Calculated properties

## interfacial S in the Mo(110)/Ti-TiN(111) coincidence interface (Ti-terminated TiN), substitution at the most compressed Mo site, coverage one solute per 0.98 nm², 14 and 13 surface cells matched, relative rotation 0.8°, TiN strained 0.2% and -2.7%
r2SCAN results
remark: not checked against measurements; an idealized interface, with no sites tried inside the TiN
segregation energy from a substitutional site in bulk Mo (negative if bound): -0.15 eV

## bcc Mo Σ3 (111)[1-10] symmetric tilt grain boundary containing Pd solute, solute coverage of one atom per 0.69 nm²
r2SCAN results
remark: this method missed its lab check
segregation energy from a substitutional site in bulk Mo (negative if bound) (most stable site): -1.33 eV

## Ni at the Mo(110)/α-quartz SiO2(0001) coincidence interface with O-terminated SiO2, substitution at the most compressed Mo site, coverage one solute per 1.19 nm², 17 and 6 surface cells matched, relative rotation 4.7°, SiO2 strained -0.9% and -4.3%
r2SCAN results
remark: not checked against measurements; an idealized interface, with no sites tried inside the SiO2; the partner has distorted
segregation energy from a substitutional site in bulk Mo (negative if bound): -0.79 eV

## Re at the Mo/β-Si3N4 coincidence phase boundary, (110) plane of Mo against (0001) plane of β-Si3N4, substitutional solute on the Mo sublattice at 1.1 Å from the interfacial plane, 1.05 nm² per solute, 15:2 supercell matching, rotation 19.5°, in-plane strain in Si3N4 of 3.6% and 1.5%
r2SCAN results
remark: not checked against measurements; an idealized interface, with no sites tried inside the Si3N4
segregation energy from a substitutional site in bulk Mo (negative if bound): -0.18 eV

## titanium at the coincidence-lattice interface between Mo(110) and the N-terminated (000-1) face of wurtzite-structure AlN, one solute atom per 0.84 nm², with AlN strained 1.4% and -0.6% to fit a 6:5 surface-cell match at 19.5° rotation
PBEsol results
remark: not checked against measurements; an idealized interface, with no sites tried inside the AlN
segregation energy from a substitutional site in bulk Mo (negative if bound) (most stable site): -0.58 eV

## Cl at the Mo(110)/bcc Ta(110) coincidence interface, substituting on the most compressed Mo site, one solute atom per 0.63 nm², matched at 9:8 surface cells, rotated by 19.5°, Ta strained by 1.1% and 1.1%
r2SCAN results
remark: not checked against measurements; an idealized interface, with no sites tried inside the Ta; an atom of the conductor has entered the other material
segregation energy from a substitutional site in bulk Mo (negative if bound): -0.08 eV

## Mg at the Mo(110)/α-Al2O3(0001) coincidence interface with Al-terminated α-Al2O3, one solute atom per 0.77 nm², with Al2O3 strained 2.4% and -3.9% to fit a 11:4 surface-cell match at 7.1° rotation
RPBE results
remark: not checked against measurements; an idealized interface, with no sites tried inside the Al2O3; the cell's two interfaces act on each other across the thin layer
segregation energy from a substitutional site in bulk Mo (negative if bound) (most stable site): -2.13 eV

## S solute atom at a CSL interface of Mo(110) and Ru(0001), solute coverage 1 atom per 1.05 nm², 15:16 coincidence cell, 24.7° rotation, Ru strained 3% and 0.9%
RPBE results
remark: not checked against measurements; an idealized interface, with no sites tried inside the Ru
segregation energy from a substitutional site in bulk Mo (negative if bound) (most stable site): -1.23 eV